Q: What does HSE06 give for BS in No. 186 (remark: doubtful: it includes the strain energy of another functional's geometry)?
A: The energy relative to the R-3m structure is 1017 meV/atom.